IrSbAs (P21/c): calculated and measured properties

Density. Calculations give 10.81 g/cm³ with r2SCAN and 10.92 g/cm³ with r2SCAN+rVV10. Measurements give 11.04 g/cm³ (arsenopyrite, 298 K).